| Formula | Symmetry | Method | Remark | Result |
|---|---|---|---|---|
| Cd₂Yb | P6₃/mmc | r²SCAN | doubtful | near-Fermi-level density of states (DOS, window half-width ≈ 0.4 eV) 3.640 states/eV per atom |
| TiCoGe | P31m | r²SCAN | doubtful: the run may have ended in a false, metastable or unconverged electronic or spin state | near-Fermi-level density of states (DOS, window half-width ≈ 0.4 eV) 0.642 states/eV per atom; spin polarization ratio near the Fermi energy -1.28 %; maximum spin magnetic moment on a single atom 0.787 μ_B |